Computed values

Crystal; System; Theory; Remark; Bond dissociation energy at 0 K [eV]
the gas-phase dissociation MoCl(NH2) → Mo(NH2) + Cl; -; CCSD(T)//ωB97X-D3(BJ); "not checked against measurements; a structure keeps a stray imaginary mode"; 4.47
gas-phase dissociation Si(nPr) → Si + nPr; -; B2GP-PLYP-D3(BJ)//ωB97X-D3(BJ); not checked against measurements; 2.77
the gas-phase dissociation Co(C2Me2)(CO)(NO) → Co(C2Me2)(CO) + NO; C2Me2: 2-butyne; r2SCAN-D4//ωB97X-D3(BJ); not checked against measurements; 2.70
gas-phase dissociation ZnMeF → ZnMe + F; -; r2SCAN-D4//ωB97X-D3(BJ); not checked against measurements; 5.49